DFT results

Calculations on the reaction CuI* → Cu* + I* on Al-terminated θ-CuAl2(001) precovered with 15.7 Al per nm² (1.46 nm² cell) with harmonic transition-state theory on optB88-vdW//rev-vdW-DF2 (remark: the same calculation in rev-vdW-DF2 missed its lab check on clean surfaces' barriers; the surface itself rearranges) yield a log10 of the reaction probability per collision from the gas (300 °C) of 0.0. With r2SCAN on HSE06 geometries, we obtain for Mo_In-Mg_In in bixbyite In2O3 in Ia-3 (charge +1, spin 1/2, on the In site with 6 O at a mean 2.18 Å and the In site with 6 O at a mean 2.19 Å, about C1 symmetry, nucleus: In with 6 O at 2.11 to 2.43 Å, 3.41 Å from the atom with the most spin) a quadrupole coupling eQVzz/h of ¹¹⁵In of 116 MHz and a net spin on the atom (in its Voronoi cell) of 0.002 electrons. Calculations on the reaction Ni(Me-amd)2* → Ni(Me-amd)* + Me-amd* on Al/Ni-terminated NiAl(110) precovered with 12.2 Al per nm² (1.64 nm² cell, Me-amd: N,N'-dimethylacetamidinate) with r2SCAN+rVV10//rev-vdW-DF2 (remark: the same calculation in rev-vdW-DF2 missed its lab check on clean surfaces' barriers; the surface itself rearranges; an adsorbed state may be short-lived; the barrier may be far too high, as the top wasn't joined to the reactant; no saddle, as the path falls straight to the products; further bonds break past the saddle) yield an energy of the proposed path's top above the adsorbed reactant of 0.45 eV. With HSE06 on r2SCAN geometries, we obtain for a Zn atom (bonded to 4 O at 1.86 to 2.12 Å) in amorphous gallium zinc oxide with an atomic Ga:Zn ratio of 1:1 (defect-free, melt-quenched sample 4) (remark: such values missed their lab check; a learned potential made the glass) a quadrupole coupling C_Q of ⁶⁷Zn of -29.2 MHz. With r2SCAN molecular dynamics, we obtain for one impact of a neutral 35 eV Ar atom on Cl-modified Si(100) (10.2 Cl nm⁻² added to the bare p(2×2) buckled-dimer reconstruction) (normally incident, offset 0.1 Å from the centre of the widest interatomic gap at the top, straight-line path 0.29 Å from the Cl 1.1 Å below the top and 0.60 Å from the Si 3.0 Å below the top, T_s = 0 K, depth positive into the host from its highest atom, negative above) (remark: one trajectory, not a mean) a gain in potential energy (at 45.7 fs) of 4.65 eV, a gain in potential energy (at 68.7 fs) of 14.99 eV, a gain in potential energy (at 104.6 fs) of 21.57 eV, a gain in potential energy (at 142.7 fs) of 21.13 eV, a gain in potential energy (at 220.7 fs) of 19.18 eV and a gain in potential energy (at 259.5 fs) of 17.31 eV. With ωB97M-V/SMD//B3LYP-D4, we obtain for the wet-etch step in which OH⁻(aq) cleaves the Si-Si bond of SiF3-SiF3 (cluster model of Si) (1 M etchant, 3 more waters treated explicitly, associative channel) (remark: this method missed its lab check) a Gibbs energy barrier at 25 °C (largest rise from the reactants or any minimum reached first) of 35.5 kJ/mol, a log10 of the Eyring rate per bond in s⁻¹ (25 °C, 1 mol/L of etchant) of 6.6 and a log10 of the second-order Eyring rate constant per bond in L mol⁻¹ s⁻¹ (25 °C, dilute limit) of 6.6. With rev-vdW-DF2, we obtain for Ag_3/SiO2(101) (α-cristobalite, 2.4 OSiMe3 nm⁻², 2.4 OH nm⁻²) (most favorable adsorption geometry found, cluster unreacted with the surface) (remark: the same calculation in r2SCAN+rVV10 missed its lab check; may include a change of the surface itself; an atom lies within the surface) an energy per atom relative to the bulk metal of 1.58 eV and a binding energy per atom against free atoms (positive if bound) of 1.19 eV. Calculations on an O vacancy near the interface of monoclinic HfO2(001) on amorphous SiO2 (0.8 Å into the monoclinic HfO2 from interface 2) with r²SCAN (remark: one site in one model; the same calculation in HSE06 missed its lab check) yield a transition level above valence band of monoclinic HfO2 (0/-1) of 4.57 eV.